Q: What does r²SCAN give for CaYNi2As2 (P63/mmc)?
A: The magnetic moment is 0.00 μ_B/atom.

Q: What does PBE0 give for LuAlB2O6 (C2/c, monoclinic)?
A: The magnetic moment is 0.00 μ_B/atom.

Q: What does r²SCAN give for YPd2Al (P6_3/mmc, hexagonal)?
A: The density is 7.29 g/cc, the energy relative to competing phases is -9 meV per atom, the atomisation energy per atom is 4.94 eV/atom and the D(E_F) is 0.54 per eV per atom.

Q: What does r²SCAN give for BaBe2(PO4)2 (P-3, trigonal)?
A: The magnetic moment is 0.00 μ_B/atom.

Task: estimate the DFT-LDA result for K4Cu2Te5 (Imm2, orthorhombic) (compare: mixture).
Answer: DFT-LDA bandgap E_g 0.00 eV

Q: What does r²SCAN give for Ga2GeS5 (C2, monoclinic)?
A: The density is 3.42 g/cc and the energy relative to competing phases is 35 meV per atom.

Task: estimate the Boltzmann equation in r²SCAN result for Ag2CuAsS4 (Pmn2_1, orthorhombic) (temperature: 300).
Answer: orientationally averaged κ_lat at 300 K from r2SCAN 0.64 W/mK

Q: What does r²SCAN give for Ca3In2N4 (C2/m, monoclinic)?
A: The magnetic moment is 0.00 μ_B/atom.

Task: estimate the a calculation of masses (PBEsol's bands fitted to HSE06's, with spin-orbit coupling) result for Tl2BaTe2 (R-3m) (carriers: holes).
Answer: avg. m_h* at the HSE06 level 0.30 m0, minimum effective mass of holes over all directions at the HSE06 level 0.24 m0, HSE06 hole effective mass along the heaviest direction 0.62 m0, HSE06 hole DOS mass 0.31 m0, assured DOS mass m_d* for holes from HSE06 0.31 m0 and valence-band N_v*K* at the HSE06 level 1

Q: What does r²SCAN+rVV10 give for Mg3B2C4N4 (C2/m, monoclinic)?
A: The mean atomic volume is 11.6 A^3/atom.

Task: estimate the r²SCAN+rVV10 result for Sr3Sn2GeTe6 (Pm, monoclinic).
Answer: E_form -1.08 eV/atom

Q: What does r²SCAN+rVV10, for the best-conducting or the mean polarisation give for PdBr2F (Immm, orthorhombic)?
A: The lowest plasmon energy for the electric field along the most conductive direction or averaged over directions is 3.30 eV.

Q: What does r²SCAN give for LiBaAlF6 (F-43m)?
A: The density is 3.99 g/cc, the energy relative to competing phases is 38 meV per atom and the atomisation energy per atom is 5.23 eV/atom.

Q: What does GGA-PBEsol give for ThMgGe (I4/mmm)?
A: The ρ(300 K) is 19.4 micro-ohm cm.

Task: estimate the r²SCAN result for Hf2Ta5Ga (P4/mmm, tetragonal).
Answer: E_form -0.12 eV/atom

Q: What does r²SCAN+D4 give for AlAsO4 (P3121)?
A: The density is 3.42 g/cc and the energy relative to competing phases is 23 meV per atom.
Experiment gives it a density of 3.36 g/cm³ (trigonal, 293 K, X-ray density).